DFT results

When a neutral antimony vacancy (site 4 of 5) in ordered InAs0.375Sb0.625 (space group R3m, No. 160) (48-atom cell, chemical potentials of the pure elements) is calculated with DFT-PBEsol (remark: doubtful), the defect formation energy is 1.90 eV.
When a neutral F vacancy in ZrVO4F (space group C2/m) (28-atom cell, from the pure elements) is calculated with DFT (LDA) (remark: doubtful: it includes the strain energy of another functional's geometry), the defect formation energy is 4.16 eV.
When the neutral oxygen interstitial in ordered ZrTa0.25Nb0.75N2 (space group Amm2, No. 38) (32-atom cell, chemical potentials of the pure elements) is calculated with DFT-r2SCAN, the defect formation energy is -0.32 eV.
When a neutral zirconium vacancy (site 1 of 3) in Zr5CN4 (space group Immm, No. 71) (30-atom cell, chemical potentials of the pure elements) is calculated with DFT-PBEsol, the defect formation energy is 3.73 eV.
When a neutral Se vacancy (site 3 of 6) in HgZn5Se6 (space group P1) (24-atom cell, from the pure elements) is calculated with r2SCAN+D3(BJ)-ATM, the defect formation energy is 1.76 eV.
We ran DFT-r2SCAN on a neutral nitrogen vacancy (site 2 of 4) in HfTi2N3 (space group P-1, No. 2) (24-atom cell, chemical potentials of the pure elements) and found that its defect formation energy is 3.15 eV.
We ran DFT-r2SCAN on a neutral Hf vacancy in a sheet of HfZrS2Te2 (36-atom cell, from the pure elements) and found that its defect formation energy is 6.51 eV.
We ran MACE-MPA-0 (machine-learned potential) on neutral ruthenium on the platinum site in Ru5Pt (space group P-62m, No. 189) (Ru-rich limit, 36-atom supercell) and found that its defect formation energy is -0.03 eV.
When a neutral antimony vacancy in AuBi2Sb (space group R-3m, No. 166) (28-atom cell, chemical potentials of the pure elements) is calculated with DFT-r2SCAN, the defect formation energy is 0.46 eV.
We ran r2SCAN+rVV10 on neutral tungsten on the niobium site in NbWGeSi3 (space group P4mm, No. 99) (24-atom cell, chemical potentials of the pure elements) (remark: doubtful: it includes the strain energy of another functional's geometry) and found that its defect formation energy is 0.68 eV.
When neutral mercury on the magnesium site in ordered Mg0.25Hg0.75Se0.5Te0.5 (space group Cmm2, No. 35) (32-atom cell, chemical potentials of the pure elements) is calculated with PET-OMat-S (machine-learned potential), the defect formation energy is 1.71 eV.
When a neutral Sn vacancy (10-fold site) in Ni2Sn3 (space group P63/mmc) (30-atom cell, Sn-rich) is calculated with rMS-RPBEl (remark: doubtful: it includes the strain energy of another functional's geometry), the defect formation energy is 1.70 eV.